Simulation summary

Q: What does LAK give for a (11-20)-oriented ordered Sc0.5Ga0.5N surface (space group P3m1) (5.0 Å film)?
A: The E_vac − E_VBM is 4.60 eV.

Q: What does DFT (PBEsol) give for a (110) surface slab of silicon(IV) oxide (SiO2) (about 12 Å thick, with Se for the outermost O)?
A: The E_vac − E_VBM is 6.45 eV.

Q: What does HSE06@PBE give for a (10-10) surface slab of zinc telluride (ZnTe) (about 11 Å thick, with S for the outermost Te)?
A: The E_vac − E_VBM is 5.93 eV.

Task: estimate the DFT (PBE) result for a (010)-oriented ordered Zr0.5Ti0.5O2 surface (space group Pc) (5.0 Å film).
Answer: E_vac − E_VBM 7.61 eV